{"compound": "fcc Ir(111) surface with one C adatom per surface cell", "system": "periodic surface cell of 102 Å²", "method": "r2SCAN", "mean length of the Ir–C bonds joining the added atoms to the substrate [angstrom]": 1.93}
{"compound": "one Au atom on free-standing pristine monolayer h-BN, at 6% biaxial tension", "method": "rev-vdW-DF2 on r2SCAN+rVV10 geometries", "remark": "the same calculation in r2SCAN+rVV10 missed its lab check", "binding strength at the deepest site, measured from the isolated atom (positive if bound) [eV]": 0.48, "ΔETS for atom permeation, referenced to the gas-phase atom [eV]": 5.24}
{"compound": "the gas-phase ion-pair formation e⁻ + PMe2(NCO) → PMe(NCO)⁺ + CH3⁻ + e⁻", "method": "CCSD(T)//ωB97X-D3(BJ)", "remark": "not checked against measurements", "thermodynamic threshold energy at 0 K [eV]": 10.83}
{"compound": "bare W(110) surface", "system": "reaction aniline → C6H6N* + H* (by C-H scission), lateral cell area 1.13 nm², under 10 Pa of gas", "method": "transition-state theory on r2SCAN+rVV10", "remark": "this method missed its lab check on sticking probabilities; with estimated vibrations", "log10 of the frequency factor for reaction of the adsorbed molecule in s⁻¹ at 250 °C": 13.5, "log10[k(250 °C)/s⁻¹] for the adsorbed precursor state reacting": 5.8}
{"compound": "water-induced Ga–Sb bond scission in aqueous GaCl2(H2O)-SbH2 (a molecular model of GaSb)", "system": "extra explicit H2O: 3, medium: pure water, reaction: hydrolysis", "method": "ωB97M-V/SMD//B3LYP-D4", "remark": "this method missed its lab check; the metal has fewer neighbors than in many solids, so may react far more easily than its film; the metal may hold too few waters; ωB97M-V's barriers on metals are below measured ones", "gas-phase electronic contribution to ΔG‡ at 25 °C [kJ mol⁻¹]": 122.4, "continuum solvation contribution to ΔG‡ at 25 °C [kJ mol⁻¹]": -15.5, "zero-point vibrational energy (ZPVE) contribution to the Gibbs energy of activation at 25 °C [kJ mol⁻¹]": -13.7, "thermal enthalpy component of the free energy barrier at 25 °C [kJ mol⁻¹]": -2.5, "−TΔS contribution to ΔG‡ at 25 °C [kJ mol⁻¹]": 5.5}
{"compound": "cubic diamond (C)", "system": "nitrogen–magnesium complex (N_C–Mg_C), charge +1, C3v symmetry, atom: the defect's N, with 3 C and 1 Mg as neighbours", "method": "RPBE at r2SCAN's lattice", "highest local vibrational mode (LVM) frequency with only this atom allowed to move [1/cm]": 948}
{"compound": "amorphous HfO2 with 6.7×10¹⁴ OH/cm²", "system": "tetrakis(tert-butoxo)hafnium adsorbed on a full inhibitor layer of acetic acid (bound by AcOH + OH* → C2H3O2* + H2O; 6.7 per nm²), 1.19 nm² of surface per supercell", "method": "r2SCAN+rVV10", "remark": "crowded by its periodic images; one patch of a glass that a learned potential made", "d_min(Hf_molecule–O_inhibitor) [angstrom]": 2.36, "h(Hf) of the precursor above the uppermost heavy atom of the unperturbed layer [angstrom]": 1.8, "total Bader charge of the adsorbed molecule [e]": -0.01}
{"compound": "amorphous Al2O3 with 7.2 OH per nm²", "system": "H2 adsorbed on a full inhibitor layer of CF3COOH (bound by CF3COOH + OH* → C2O2F3* + H2O; 3.6 per nm²), 1.11 nm² cell", "method": "HSE06-D3(BJ)//r2SCAN+rVV10", "remark": "r2SCAN+rVV10 missed its lab check on layers' densities and losses; one patch of a glass that a learned potential made; the slab has a lower form", "ΔE_ads for the molecularly adsorbed state (negative = stable) [eV]": -0.14}
{"compound": "fully OH-covered Si-face 4H-SiC(0001) surface (one OH on each surface Si)", "system": "band of the antisymmetric C-H stretch of CH3 bonded to Si (6 modes per cell) at the reacting site after the step O-H* + SiMe3(NMe2) → O-SiMe3* + HNMe2, computational cell 1.0 nm² in area", "method": "rev-vdW-DF2", "remark": "not checked against measurements; an idealized termination; the product may have lower forms", "IR intensity per cell with the field normal to the surface [km/mol]": 15}
{"compound": "amorphous oxide with a metal composition of In:Ga:Zn = 3:1:2", "system": "O atom (bonded to 3 In and 1 Zn; 2.92 Å from the defect) at interstitial H (charge +1; as a hydroxyl; nearest metals Zn at 2.3 Å, Zn at 2.3 Å, Zn at 2.5 Å, In at 2.6 Å and In at 2.7 Å)", "method": "r2SCAN", "remark": "not checked against measurements; a learned potential made the glass; without the cell's charged background, about 0.2 eV higher per unit of positive charge; with the core hole its sign may differ", "O 1s binding energy shift in the initial-state approximation, relative to the O mean in the pristine film [eV]": 0.20, "O 1s BE shift (initial state only, same atom, defective minus pristine) [eV]": -0.02}
{"compound": "a (001) superlattice of rutile TiO2 and SiO2", "system": "1 and 1 cation planes in turn, stress-free, space group Cmmm", "method": "PBEsol", "remark": "not checked against measurements", "calculated bandgap [eV]": 1.08}
{"compound": "orthorhombic GeAsSe", "space_group": "Pnna", "system": "boron dopant on a selenium site (B_Se), under the most favourable growth conditions for the dopant, Δμ_B = -0.23 eV and Δμ_Se = -0.5 eV relative to the elemental phases", "method": "r2SCAN+rVV10 with HSE06 band edges", "remark": "not checked against measurements", "charge-state +1 formation energy (EF at the VB maximum) [eV]": 2.57, "charge-state 0 formation energy (EF at the VB maximum) [eV]": 2.93, "charge-state -1 formation energy (EF at the VB maximum) [eV]": 4.16, "charge-state -2 formation energy (EF at the VB maximum) [eV]": 6.13, "charge-state -3 formation energy (EF at the VB maximum) [eV]": 8.35, "energy of defect formation with the Fermi level at the gap centre [eV]": 2.93}
{"compound": "pristine RuAl(110)", "system": "F atom (in CF; bonded to C) of reacted CF3 (split into CF (on Ru) and 2 × F (on Al and Ru)), adsorption density 1.00 nm⁻²", "method": "RPBE ΔSCF on r2SCAN+rVV10 geometries", "remark": "its lab check passed, but had no case like this; other products may be lower", "BE(F 1s) relative to the Fermi edge with single-line experimental calibration [eV]": 687.74}
{"compound": "monoclinic As2Se3", "space_group": "C2/m", "system": "copper interstitial (Cu_i)", "method": "HSE06", "remark": "a lower state may be missing; this method missed its lab check", "highest thermodynamically stable charge state [e]": 1, "lowest stable charge state q [e]": -1}
{"compound": "Ru", "space_group": "P63/mmc", "system": "randomly placed interstitial C atoms, 6.2 per 100 lattice sites", "method": "PBEsol", "density of states at the Fermi level [states/(eV atom)]": 0.77}
{"compound": "hydroxylated m-ZrO2(-111) slab carrying 4.5 bridging OH per nm²", "system": "reaction O-H* + Hf(NO3)4 → O-Hf(NO3)3* + HNO3, lateral cell area 1.33 nm², under 10 Pa of gas", "method": "transition-state theory on optB88-vdW//r2SCAN+rVV10", "remark": "r2SCAN+rVV10 missed its lab check on sticking probabilities; a higher saddle may lie on the way; a lower path may exist; includes a rearrangement of the surface; the adsorbed molecule has a nearly broken bond; the saddle may be that of another motion", "log10 of the net rate per site in s⁻¹ at 150 °C, ignoring competing reactions": -9.6, "log10 of the net rate per site in s⁻¹ at 250 °C, ignoring competing reactions": -4.1, "log10 of the net rate per site in s⁻¹ at 350 °C, ignoring competing reactions": -0.5, "log10 of the net rate per site in s⁻¹ at 450 °C, ignoring competing reactions": 1.9}
{"compound": "Al(CH3)3Cl* → Al(CH3)2Cl* + CH3* on Al/Ir-terminated IrAl(110)", "method": "rev-vdW-DF2", "remark": "this method puts whole depositions too far uphill", "reaction energy with each species adsorbed separately [eV]": -1.03}
{"compound": "Mo(HCl)(NH2)Cl2* dissociation to Mo(NH2)Cl2* + HCl* on β-Mo2N(001) (Mo/N termination)", "method": "optB88-vdW//rev-vdW-DF2", "remark": "this method puts whole depositions too far uphill", "reaction energy with each species adsorbed separately [eV]": 0.07}
{"compound": "methylated amorphous SiO2 as a model for SiOCH, with 2.8 Si–CH3 nm⁻² and 1.4 OH nm⁻²", "system": "tricarbonyl(trimethylenemethane)ruthenium adsorbed on a full inhibitor layer of (dimethylamino)dimethyl(3,3,3-trifluoropropyl)silane (bound by SiMe2(C2H4CF3)(NMe2) + H* → SiC5H10F3* + C2H7N; 0.7 per nm²), 1.45 nm² of surface per supercell", "method": "ωB97M-V//r2SCAN+rVV10", "remark": "not checked against measurements; one patch of a glass that a learned potential made; the slab may have a lower form", "ΔE_ads for the molecularly adsorbed state (negative = stable) [eV]": -0.63}
{"compound": "P21/c-phase HfO2 doped with yttrium (6.25% of cations), with oxygen vacancies on 1.56% of oxygen sites for charge compensation and on another 1.56% without compensation", "system": "zero pressure, one Hf30Y2O62 SQS", "method": "LDA", "remark": "not checked against measurements", "calculated bandgap (counting any defect levels) [eV]": 1.49}
{"compound": "pseudomorphic Os on Al(110)", "method": "PBEsol", "remark": "the same calculation in r2SCAN+rVV10 missed its lab check on wetting; the first layer mixes with or tears the substrate; includes a change of the substrate itself", "per-atom energy of deposited monolayer 1 relative to the unstrained bulk metal (negative if the film wets the substrate) [eV]": -0.04, "areal energy cost of depositing the first monolayer from the bulk metal (negative if favorable) [J m-2]": -0.06, "cohesive energy per atom of the first monolayer on the substrate, including film–substrate bonding, vs. free atoms (positive = bound) [eV]": 9.50}
{"compound": "amorphous In-Ga-Zn oxide (In:Ga:Zn = 1:1:4)", "system": "O atom (bonded to 4 Zn; to 3 Zn without the defect; 3.91 Å from the defect) at an O vacancy holding one H (charge -1; as H on metal; the missing O was bonded to 4 Zn; nearest metals Zn at 1.1 Å, Zn at 1.6 Å, Zn at 2.2 Å, Zn at 3.2 Å and Zn at 3.3 Å)", "method": "HSE06 on r2SCAN geometries", "remark": "such values missed their lab check; a learned potential made the glass; metals trap two of the electrons, and in HSE06 such forms are almost never as stable as charge +1; includes a lasting rearrangement of the glass", "¹⁷O C_Q [MHz]": 1.39}
{"compound": "amorphous InGaZnO4 of low density (4.75 g/cm³)", "system": "Ga atom (with a share of the trapped electrons; neighbours O at 1.84, 1.87 and 1.90 Å; nearest metal In at 2.61 Å; 1.88 Å from the defect) at an O vacancy (charge 0; the missing O was bonded to 2 In and 1 Ga; nearest metals In at 1.5 Å, Ga at 1.9 Å, Zn at 3.0 Å, In at 3.1 Å and Ga at 3.4 Å)", "method": "r2SCAN", "remark": "such values missed their lab check; a learned potential made the glass; includes a lasting rearrangement of the glass", "gallium-71 quadrupolar coupling C_Q [MHz]": 10.1, "η (EFG)": 0.70}
{"compound": "(100)-(2×1) Si0.5Ge0.5 with a single H on each dimer atom, having adsorbed 3.3 HF per nm²", "system": "removal of one surface atom as GeH2(g), periodic surface cell, 1.23 nm² in area", "method": "RPBE//r2SCAN+rVV10", "remark": "not checked against measurements; a rebuilt layer, which a real surface needn't reach; an upper bound; one random arrangement of the alloy", "lowest removal energy found among the sites, with any ligands supplied by the surface [eV]": 1.91}